Computed values

formula & symmetry & system & functional & result \\
\hline
orthorhombic GaO & No. 61 & gap: G0W0, wavelength: 589, thickness: 500 & r2SCAN with independent particles and G0W0's gap, where absorption reaches 1 per μm & photon energy at which absorption reaches 1 per μm 3.82 eV \\
tetragonal LiAlTe2 & No. 122 & - & HSE06, on the structure from r2SCAN+rVV10 & electronic permittivity in HSE06 5.55 \\
orthorhombic AcTa2O6 & No. 63 & - & r2SCAN+rVV10 & magnetic moment 0.00 μB per atom \\
monoclinic LiCa4AlAs4 & No. 4 & - & DFT (r2SCAN) & volume 24.2 Å³ per atom \\